Calculated properties

Q: What does HSE06 hybrid DFT give for N on C's site next to O on C's site in 4H-SiC in P63mc (4H polytype, charge 0, spin 1/2, on the hexagonal site of C and the quasi-cubic site of C, about Cs symmetry, nucleus: C with 4 Si at 1.87 Å, 1.87 Å from the atom with the most spin, mean of 2 alike) (remark: this charge is never the stable one)?
A: The principal ¹³C hyperfine value (smallest in size) is 10.8 MHz, the principal ¹³C hyperfine value (middle in size) is 11.7 MHz, the principal ¹³C hyperfine value (largest in size) is 20.6 MHz and the core-polarization part of the isotropic ¹³C hyperfine coupling is -2.30 MHz.